DFT results

PBEsol run on NiCuZnAl in P4mm, on the lattice of PdCuZnAl finished: density of states within about 0.2 eV of the Fermi level = 0.361 states/eV per atom, mean Fermi velocity = 7.912 10⁵ m/s, Drude plasma energy (mean over directions) = 7.244 eV, Drude plasma energy (in the basal plane) = 7.274 eV, Drude plasma energy (along c) = 7.184 eV, resistivity times mean free path, ρλ (mean over directions) = 8.222 10⁻¹⁶ Ω m²
HSE06 run on CdPt3 in Cmmm, same cell size and shape as Pt3In finished: density of states within about 0.2 eV of the Fermi level = 0.592 states/eV per atom, mean Fermi velocity = 5.337 10⁵ m/s
vdW-DF2 run on FeRh2In in P4/mmm, at 12 GPa finished: density of states within about 0.2 eV of the Fermi level = 0.764 states/eV per atom, mean Fermi velocity = 2.509 10⁵ m/s, spin polarisation near the Fermi level = -68.16 %, largest spin moment on one atom = 3.172 μB
HISS run on ZnSn4Te5 in I4 finished: density of states within about 0.2 eV of the Fermi level = 0.065 states/eV per atom